Calculated properties

* α-Sb2Te3, substitutional H on the Te site, on the 6c site with 3 Sb neighbours at a mean 3.00 Å: HSE06 hybrid DFT (remark: this charge state isn't settled) distance from the H atom to its nearest neighbour, Sb (charge +1) 1.74 Å, displacement of the H atom from the lattice site (charge +1) 1.24 Å, distance from the H atom to its nearest neighbour, Sb (charge -1) 1.73 Å, displacement of the H atom from the lattice site (charge -1) 1.43 Å